First-principles data

At the DFT (LDA) level, monoclinic Ga₃AlO₆ (space group Cm, #8) (-1.5% biaxial strain in the (010) plane) (remark: doubtful) shows a directional harmonic mean hole mass ⟨1/mh*⟩⁻¹ of 0.873 m_e.

According to DFT-PBEsol, 4H-SiC (space group P6₃mc, #186) (+2% biaxial strain in the (11-20) plane, other dimensions held) has a directional harmonic mean hole mass ⟨1/mh*⟩⁻¹ of 0.655 m_e, a ΔE vs. the undeformed cell of 14.28 meV/atom and an average in-plane stress (tensile positive) of 10.72 GPa. As measured, unstrained SiC (4H, P63mc) has a hole mass of 1 m_e (density-of-states).

At the DFT-PBE level, tetragonal scheelite NaO₄I (+3% biaxial strain in the (001) plane, other dimensions held) (remark: doubtful) shows a directional harmonic mean hole mass ⟨1/mh*⟩⁻¹ of 6.207 m_e.

According to AM05, AgCuCl2 (space group P4/mmm) (remark: doubtful) has a directional harmonic mean hole mass ⟨1/mh*⟩⁻¹ of 1.037 m_e.

According to AM05, Zr3N2O3 (space group Cmc21) (-0.75% biaxial strain in the (001) plane) (remark: doubtful) has a directional harmonic mean hole mass ⟨1/mh*⟩⁻¹ of 1.807 m_e.

At the DFT-PBEsol level, trigonal Al₂InGaO₆ (space group P3̄m1, #164) shows a directional harmonic mean hole mass ⟨1/mh*⟩⁻¹ of 1.448 m_e.

According to DFT-PBE, trigonal ZnS (space group P3m1, #156) has a directional harmonic mean hole mass ⟨1/mh*⟩⁻¹ of 0.380 m_e. Experimentally, ZnS (wurtzite, P63mc) has a hole mass of 0.6 m_e.

According to rev-vdW-DF2, rhombohedral Ge₂O₃H₂ (space group R3̄, #148) has a directional harmonic mean hole mass ⟨1/mh*⟩⁻¹ of 2.672 m_e.

According to DFT-PBE, orthorhombic MgZn₂O₃ (space group Cmc2₁, #36) (+1.5% biaxial strain in the (001) plane) (remark: doubtful) has a directional harmonic mean hole mass ⟨1/mh*⟩⁻¹ of 0.763 m_e.

At the PBE+D4 level, Ga2AlN3 (space group P63mc) shows a directional harmonic mean hole mass ⟨1/mh*⟩⁻¹ of 0.575 m_e.

At the DFT-PBEsol level, tetragonal Al₆P₅As (space group P4̄m2, #115) shows a directional harmonic mean hole mass ⟨1/mh*⟩⁻¹ of 0.334 m_e.

According to non-SCC DFTB+LJ (tight binding), h-BN (space group P6₃/mmc, #194) (+1% biaxial strain in the (0001) plane, other dimensions held) (remark: doubtful) has a directional harmonic mean hole mass ⟨1/mh*⟩⁻¹ of 0.990 m_e.

At the DFT-PBEsol level, rhombohedral LiSbSe₂ (space group R3̄m, #166) shows a directional harmonic mean hole mass ⟨1/mh*⟩⁻¹ of 0.700 m_e, a G_VRH of 26.40 GPa, an E_VRH of 65.80 GPa, a c11 of 90.28 GPa and a c12 of 26.94 GPa.

At the DFT (LDA) level, CsYHgSe3 (space group Cmcm) shows a directional harmonic mean hole mass ⟨1/mh*⟩⁻¹ of 0.372 m_e.

At the DFT-PBE level, CsRbHfCl6 (space group F-43m) (remark: doubtful) shows a directional harmonic mean hole mass ⟨1/mh*⟩⁻¹ of 2.170 m_e.

According to GLLB-SC, spinel Sn₃N₄ (remark: doubtful) has a directional harmonic mean hole mass ⟨1/mh*⟩⁻¹ of 0.955 m_e.

At the DFT-PBEsol level, trigonal Sc₂InN₃ (space group P3̄m1, #164) (-1% biaxial strain in the (10-10) plane) shows a directional harmonic mean hole mass ⟨1/mh*⟩⁻¹ of 0.412 m_e, a ΔE vs. the undeformed cell of 3.203 meV/atom and an average in-plane stress (tensile positive) of -4.545 GPa.

At the SCAN level, BaCa2Sn3O9 (space group P4/mmm) shows a directional harmonic mean hole mass ⟨1/mh*⟩⁻¹ of 1.440 m_e.

At the DFT-PBEsol level, trigonal Cd₄Zn₂SSe₅ (space group P3m1, #156) (-1% biaxial strain in the (0001) plane) shows a directional harmonic mean hole mass ⟨1/mh*⟩⁻¹ of 0.225 m_e, a ΔE vs. the undeformed cell of 1.719 meV/atom and an average in-plane stress (tensile positive) of -0.944 GPa.

At the DFT-r2SCAN level, monoclinic Al₅P₄As (space group Cm, #8) shows a directional harmonic mean hole mass ⟨1/mh*⟩⁻¹ of 0.384 m_e.

According to DFT (LDA), orthorhombic AlBN₂ (space group Pmm2, #25) (remark: doubtful) has a directional harmonic mean hole mass ⟨1/mh*⟩⁻¹ of 1.927 m_e.

According to DFT-PBE, tetragonal Pb₂ZrSnO₆ (space group P4/mmm, #123) (remark: doubtful) has a directional harmonic mean hole mass ⟨1/mh*⟩⁻¹ of 1.735 m_e.

At the rev-vdW-DF2 level, monoclinic Ge₃Si₃N₈ (space group Pm, #6) (+1% uniaxial strain along [001]) (remark: doubtful) shows a directional harmonic mean hole mass ⟨1/mh*⟩⁻¹ of 1.305 m_e.

At the PBE+D3(BJ) level, hexagonal MoSSe (space group P6₃mc, #186) (+1.6% uniaxial strain along [1-100]) shows a directional harmonic mean hole mass ⟨1/mh*⟩⁻¹ of 0.751 m_e, a ΔE vs. the undeformed cell of 2.654 meV/atom and an axial stress under uniaxial loading (tensile positive) of 2.997 GPa.